{"formula": "ZrSiO4", "sg": "I41/amd", "case": "P on Si's site next to P on Si's site, charge +1, spin 1/2, about Cs symmetry, nucleus: Zr with 8 O at 2.18 to 2.37 Å, with the most spin", "xc": "PBEsol on HSE06 geometries", "remark": "this charge is never the stable one", "net spin within the atom's Voronoi cell [electrons]": 0.478}
{"formula": "NiAl", "sg": "Pm-3m", "case": "Ir migration by the vacancy mechanism, starting from Ir on Al's site and a vacancy of Al, whose lowest pair has Ir moved to Ni's site", "xc": "RPBE on r²SCAN geometries", "remark": "not checked against measurements; a lower, disordered structure isn't counted; an upper bound; activation energies built on it missed their lab check", "migration energy for three-dimensional diffusion [eV]": 1.99, "highest saddle-point energy for solute jumps, relative to the most stable solute–vacancy pair [eV]": 1.10}
{"formula": "Sr:Hf0.75Zr0.25O2 in the antipolar Pbca phase, 6.25 cation% Sr, with compensating V_O on 3.12% of O sites", "case": "stress-free, one quasi-random Hf23Zr7Sr2O62 cell", "xc": "DFT (LDA)", "remark": "not checked against measurements", "short lattice constant of the pseudocubic cell [Å]": 4.958, "middle pseudocubic lattice parameter [Å]": 5.055, "longest pseudocubic lattice parameter [Å]": 5.212}
{"formula": "rock salt Al0.75Sc0.25N with Zn on 8.33% of the cation sites and Hf on 8.33% of the cation sites", "case": "stress-free, one quasi-random Al28Sc12Hf4Zn4N48 cell", "xc": "r²SCAN+rVV10", "Al effective coordination number": 5.8, "mean interatomic distance from Al to its bonded neighbors [Å]": 2.069, "Sc effective coordination number": 5.8, "mean interatomic distance from Sc to its bonded neighbors [Å]": 2.171, "Zn effective coordination number": 5.7, "mean interatomic distance from Zn to its bonded neighbors [Å]": 2.189}
{"formula": "α-Al2O3", "sg": "R-3c", "case": "defect pair of a Ga substitutional on Al and the Cu interstitial, charge +3, spin 1, about C1 symmetry, nucleus: O with 4 Al at 1.91 to 2.12 Å and 1 Cu at 1.92 Å, 1.92 Å from the atom with the most spin, the lower in isotropic coupling's size of 2 such", "xc": "r²SCAN on HSE06 geometries", "remark": "in a test radical the isotropic part was over 25% off the all-electron value", "Fermi contact hyperfine coupling a_iso of ¹⁷O [MHz]": -21.6, "¹⁷O anisotropic hfi parameter (A∥ − a)/2 [MHz]": -14.7}
{"formula": "Zn_1 on monolayer MoTe2", "xc": "transition-state theory on PBEsol with r²SCAN+rVV10's prefactor", "remark": "the same calculation in r2SCAN+rVV10 missed its lab check on barriers; only a scale, as the barrier is under 3 kT", "single-path hopping rate in the most favourable direction at 25 °C [s⁻¹]": 6.5e+10, "single-path hopping rate in the most favourable direction at 100 °C [s⁻¹]": 1.1e+11, "single-path hopping rate in the most favourable direction at 250 °C [s⁻¹]": 2.1e+11, "single-path hopping rate in the most favourable direction at 400 °C [s⁻¹]": 2.9e+11}
{"formula": "polar o-Hf0.5Zr0.5O2 co-doped with cation-site Sc (3.12%) and anion-site F (1.56%)", "case": "stress-free, one quasi-random Zr16Hf15ScO63F cell", "xc": "DFT-PBEsol", "remark": "not checked against measurements", "unit-cell dimension a [Å]": 5.241, "b lattice parameter [Å]": 5.034, "c-axis lattice parameter [Å]": 5.059}
{"formula": "rupture of the silicon–oxygen bond of the low-k organosilicate model compound Si(CH3)F2-OSiH3 by the F⁻ anion in an aqueous medium", "case": "3 further explicit waters, etchant at 1 mol/L, associative path", "xc": "DLPNO-CCSD(T)/CBS//B3LYP-D4 plus ωB97M-V/SMD solvation", "remark": "this method missed its lab check; no saddle was found, so a constrained structure stands in for it", "G_rel(TS2) at 25 °C (Si–O bond rupture, isolated reactants = 0) [kJ mol⁻¹]": 76.8}
{"formula": "baddeleyite-type HfO2", "case": "defect pair of a Ca substitutional on Hf and an O-site vacancy, charge -1, spin 1/2, on the O site with 3 Hf at a mean 2.08 Å, about C1 symmetry, nucleus: O with 3 Hf at 2.09 to 2.22 Å and 1 Ca at 2.33 Å, 4.52 Å from the atom with the most spin", "xc": "hybrid DFT (HSE06)", "Fermi contact hyperfine coupling a_iso of ¹⁷O [MHz]": -6.92, "¹⁷O anisotropic hfi parameter (A∥ − a)/2 [MHz]": -2.94, "¹⁷O quadrupole coupling constant [MHz]": 2.10, "η_EFG": 0.07, "net spin within the atom's Voronoi cell [electrons]": 0.037, "PAW-sphere s spin population of the atom [electrons]": 0.001}
{"formula": "0.5 ML O(3-fold hollow)/Mo(110)-(2×1)", "case": "surface Mo atom (bonded to O and 10 Mo, and to N of the adsorbate; 1.0 Å below the adsorbate-free surface's top heavy atom) beside reacted Hf(NEt2)4 (split into C12H30HfN3 (on O) and C4H10N (on Mo)), coverage 0.55 per nm²", "xc": "r²SCAN+rVV10", "remark": "other products may be lower", "bond length d(Mo-O) [Å]": 2.07, "smallest bond length d(Mo–Mo) [Å]": 2.56, "longest Mo–Mo bond [Å]": 3.23, "Mo(surface)-N(adsorbate) bond distance [Å]": 2.15}
{"formula": "the reactant complex of the gas-phase insertion Ti(N(CH3)2)2Cl2 + SiF2 → Ti(N(CH3)2)2(SiClF2)Cl", "case": "singlet", "xc": "PBE0-D3(BJ)//ωB97X-D3(BJ)", "remark": "not checked against measurements", "H − H(separated reactants) at 298 K [kJ mol⁻¹]": -34.3}
{"formula": "a-GaZnO (Ga:Zn = 1:1)", "case": "O atom (bonded to 1 Ga and 2 Zn; 3.22 Å from the defect) at an O vacancy (charge 0; the missing O was bonded to 2 Ga and 1 Zn; nearest metals Ga at 1.2 Å, Ga at 1.7 Å, Zn at 2.7 Å, Ga at 3.1 Å and Zn at 3.3 Å)", "xc": "DFT (r2SCAN)", "remark": "not checked against measurements; a learned potential made the glass; with the core hole its sign may differ", "initial-state O 1s core-level binding energy shift relative to the O average in the defect-free film [eV]": -0.37, "initial-state chemical shift of the O 1s XPS binding energy from the same atom's defect-free value [eV]": 0.00}
{"formula": "Pd in place of one Si atom 2.1 Å below the Sc-terminated ScSi(010) surface", "case": "axes c < a < b", "xc": "RPBE on rescaled rev-vdW-DF2 geometries", "remark": "the same calculation in rev-vdW-DF2 missed its lab check on pure metals", "Pd_Si defect formation energy with chemical potentials from solid Pd and solid Si [eV]": 0.23}
{"formula": "bare Ge(100), with buckled dimers (p(2×2))", "case": "surface Ge atom (bonded to 3 Ge, and to Ti of the adsorbate; 0.3 Å below the adsorbate-free surface's top heavy atom) beside the adsorbed product of the step Ti(NMe2)4 → Ti(NMe2)3* + NMe2*, coverage 0.78 per nm²", "xc": "r²SCAN+rVV10", "remark": "the product may have lower forms", "smallest bond length d(Ge–Ge) [Å]": 2.47, "longest Ge–Ge bond [Å]": 2.50, "Ge(surface)-Ti(adsorbate) bond distance [Å]": 2.59}
{"formula": "a-Al2O3-coated a-InGaZnO4", "case": "Al atom (bonded to 4 O at 1.74 to 2.15 Å and 1 S at 2.35 Å; bonded to the added S; 3.3 Å into the amorphous Al2O3 from the interface) at an O vacancy with added S (charge +2; 5.6 Å into the amorphous Al2O3 from the interface) in a stack", "xc": "HSE06 ΔSCF", "remark": "atoms' shifts narrowly missed their lab check; one small model of the interface; includes a wider rearrangement of the stack; the frozen core made Al's shifts 12% off in test molecules", "defect-induced shift in the Al 2p binding energy of the same atom [eV]": 0.75}
{"formula": "rutile SnO2", "case": "Tc substitutional on Sn, charge +2, spin 1/2, about D2h symmetry, nucleus: Sn with 6 O at 2.04 to 2.14 Å, 3.21 Å from the atom with the most spin, mean of 2 alike", "xc": "r²SCAN on HSE06 geometries", "remark": "the isotropic part lacks core polarization", "Fermi contact term of the ¹¹⁹Sn hyperfine interaction [MHz]": -805, "anisotropic ¹¹⁹Sn hyperfine coupling constant b (A∥ = a + 2b) [MHz]": -20.3}